Calculated properties

amorphous SiO2 surface bearing 4.1 OH groups per nm², reaction [C8H17O3P]H* + HfCp(NMe2)3 → [C8H17O3P]Hf(C5H5)(NMe2)2* + HNMe2 (HfCp(NMe2)3 = (cyclopentadienyl)tris(dimethylamido)hafnium) at a full inhibitor layer of octylphosphonic acid (bound by OctPO3H2 + OH* → PC8H18O3* + H2O; 4.1 per nm²), 10 Pa gas pressure, 1.45 nm² cell by transition-state theory on rev-vdW-DF2//r²SCAN+rVV10 (remark: not checked against measurements; from a constrained structure, not a true saddle; one patch of a glass that a learned potential made; the slab has a lower form; with estimated vibrations) -> Arrhenius Ea of the reaction from the adsorbed state at 250 °C 5.14 eV, log10 of the forward rate constant from the adsorbed state (s⁻¹) at 250 °C -39.3, log10 of the reactive uptake coefficient at 250 °C -53.5
bare Cu(111), reaction HfCp(OMe)3 → C8H13HfO3* + H* (by C-H scission; HfCp(OMe)3 = (cyclopentadienyl)trimethoxohafnium), 0.88 nm² cell, gas at 10 Pa by transition-state theory on rev-vdW-DF2//r²SCAN+rVV10 (remark: this method missed its lab check on sticking probabilities; crowded by its periodic images) -> Arrhenius Ea of the reaction from the adsorbed state at 250 °C 1.06 eV, log10 of the forward rate constant from the adsorbed state (s⁻¹) at 250 °C 2.7, log10(k_rev/s⁻¹) at 250 °C 4.7, log10 of the reactive uptake coefficient at 250 °C -10.4